Computed values

When rhombohedral Zn₅S₃Se₂ (R3m) is calculated with DFT (PBEsol), the harmonic mean of the directional hole effective masses is 0.326 mₑ.